Simulation summary

Calculations on V_O near the interface of orthorhombic Hf0.5Zr0.5O2 with its (100) face on amorphous SiO2 (5.0 Å into the amorphous SiO2 from interface 1, total charge 0, reaction: Si-Si + HF → Si-F + H-Si) with r2SCAN+rVV10 (remark: one path at one site in one model; may include a change elsewhere in the stack; not checked against measurements) yield an IS energy referenced to the separated reactants, neutral site and gas-phase HF of -0.57 eV, a ΔETS vs. neutral site + HF(g) of 0.69 eV and an energy change from the isolated neutral site and gaseous HF to the final state of -2.39 eV.